| Compound | System | Theory | Remark | Result |
|---|---|---|---|---|
| P_Mo in MoSi2(10-11) (hexagonal, Si termination, site depth 1.7 Å) | P does not stay on-site when relaxed | rev-vdW-DF2 | this method missed its lab check on pure metals; metastable, as the impurity lies lower away from the site | P-on-Mo defect formation energy E_f (chemical potentials: gas-phase PH3 − 3/2 H2 for P, elemental solid for Mo) 1.42 eV; ΔE_seg (this site minus the equivalent site at 4.6 Å depth) -2.42 eV |
| substitutional Sn at the Co site 0.7 Å below the Si-terminated CoSi2(111) surface | Sn does not stay on-site when relaxed | BEEF-vdW on rescaled rev-vdW-DF2 geometries | the same calculation in rev-vdW-DF2 missed its lab check on pure metals; the thin clean slab is slightly more stable with its upper planes slid | substitution energy (Sn taken from solid α-Sn, Co returned to ferromagnetic solid Co) 1.16 eV |
| B substituted for one Ta atom 0.6 Å beneath the N-terminated (10-11) surface of ε-TaN | B does not stay on-site when relaxed | BEEF-vdW on rescaled rev-vdW-DF2 geometries | the same calculation in rev-vdW-DF2 missed its lab check on pure metals | B-on-Ta defect formation energy E_f (chemical potentials: gas-phase BH3 − 3/2 H2 for B, elemental solid for Ta) 0.50 eV; ΔE_seg (this site minus the equivalent site at 3.7 Å depth) -2.87 eV |
| substitutional Ru at the Mo site 0.6 Å below the Si-terminated Mo3Si(110) surface | - | RPBE on rescaled rev-vdW-DF2 geometries | the same calculation in rev-vdW-DF2 missed its lab check on pure metals | formation energy of substitutional Ru on the Mo site (referenced to the elemental solids) 0.11 eV; ΔE_seg (this site minus the equivalent site at 4.1 Å depth) -0.32 eV |
| Zn in place of one Nb atom in the top plane of the Nb(110) surface | - | r2SCAN+rVV10 on rescaled rev-vdW-DF2 geometries | the same calculation in rev-vdW-DF2 missed its lab check on pure metals | formation energy of substitutional Zn on the Nb site (referenced to the elemental solids) -0.48 eV; ΔE_seg (this site minus the equivalent site at 4.6 Å depth) -0.43 eV |
| one magnesium atom substituting for silicon in the uppermost plane of the silicon-terminated (112) face of tetragonal WSi2 | - | r2SCAN+rVV10 on rescaled rev-vdW-DF2 geometries | the same calculation in rev-vdW-DF2 missed its lab check on pure metals | formation energy of substitutional Mg on the Si site (referenced to the elemental solids) -0.45 eV; ΔE_seg (this site minus the equivalent site at 4.4 Å depth) -1.92 eV |
| I substituting for one Si atom at a depth of 4.4 Å in Si-terminated C54 TiSi2(111) | lattice parameters a < b < c | rev-vdW-DF2 | this method missed its lab check on pure metals; the clean surface is partly reconstructed | I_Si defect formation energy with chemical potentials fixed by gas-phase HI minus ½ H2 for I and the elemental solid for Si 2.40 eV |
| substitutional Br on one Si site 2.7 Å below the Si-terminated IrSi(011) surface | indices refer to a cell with b < a < c | RPBE on rescaled rev-vdW-DF2 geometries | the same calculation in rev-vdW-DF2 missed its lab check on pure metals; a whole plane shifted sideways, so it may depend on the slab's size | Br_Si defect formation energy with chemical potentials fixed by gas-phase HBr minus ½ H2 for Br and the elemental solid for Si 5.05 eV |
| substitutional Ge on one Si site 3.0 Å below the Si-terminated NiSi2(111) surface | - | rev-vdW-DF2 | this method missed its lab check on pure metals | formation energy of substitutional Ge on the Si site (referenced to the elemental solids) 0.45 eV; ΔE_seg (this site minus the equivalent site at 4.6 Å depth) 0.02 eV |
| single tungsten solute atom on a substitutional site 2.5 Å below the (110) surface of copper | - | RPBE on rescaled rev-vdW-DF2 geometries | the same calculation in rev-vdW-DF2 missed its lab check on pure metals | formation energy of substitutional W on the Cu site (referenced to the elemental solids) 2.02 eV; ΔE_seg (this site minus the equivalent site at 3.7 Å depth) -0.06 eV |
| IrAl(110) slab with one I atom substituted at the Ir site 2.3 Å below its Al/Ir-terminated surface | - | RPBE on rescaled rev-vdW-DF2 geometries | the same calculation in rev-vdW-DF2 missed its lab check on pure metals | I_Ir defect formation energy with chemical potentials fixed by gas-phase HI minus ½ H2 for I and the elemental solid for Ir 5.94 eV; ΔE_seg (this site minus the equivalent site at 4.4 Å depth) -1.36 eV |
| one titanium atom incorporated on the nickel sublattice of NiSi at 1.6 Å below the Ni/Si-terminated (010) face | indices refer to a cell with b < a < c | RPBE on rescaled rev-vdW-DF2 geometries | the same calculation in rev-vdW-DF2 missed its lab check on pure metals; a host atom moved far off its site | substitution energy ΔE_sub (Ti source: solid Ti, Ni sink: bulk ferromagnetic Ni) 0.42 eV; ΔE_seg (this site minus the equivalent site at 5.0 Å depth) -0.89 eV |
| Ga in place of one Mo atom 5.2 Å below the Mo(111) surface | - | RPBE on rescaled rev-vdW-DF2 geometries | the same calculation in rev-vdW-DF2 missed its lab check on pure metals | Ga-on-Mo defect formation energy E_f (chemical potentials: gas-phase GaH3 − 3/2 H2 for Ga, elemental solid for Mo) -0.79 eV |
| S in place of one Si atom in the top plane of the Si-terminated MnP-type RhSi(011) surface | indices refer to a cell with b < a < c | rev-vdW-DF2 | this method missed its lab check on pure metals | S-for-Si substitutional energy with μ(S) = E(H2S, gas) − E(H2, gas) and μ(Si) = E(solid Si) per atom -0.27 eV |
| substitutional W at the Si site 2.1 Å below the Sc-terminated ScSi(010) surface | axes c < a < b, W relaxes off the site | RPBE on rescaled rev-vdW-DF2 geometries | the same calculation in rev-vdW-DF2 missed its lab check on pure metals; a host atom moved far off its site | formation energy of substitutional W on the Si site (referenced to the elemental solids) 3.09 eV |
| substitutional Al at a lattice site 0.7 Å below the stepped Rh(211) surface | - | rev-vdW-DF2 | this method missed its lab check on pure metals | formation energy of substitutional Al on the Rh site (referenced to the elemental solids) -2.31 eV; ΔE_seg (this site minus the equivalent site at 4.5 Å depth) -0.67 eV |